Simulation summary

Compound, Space group, Functional, Total energy with respect to the P3221 structure [meV per atom]
stishovite (SiO2), P42/mnm, PW91, 196.9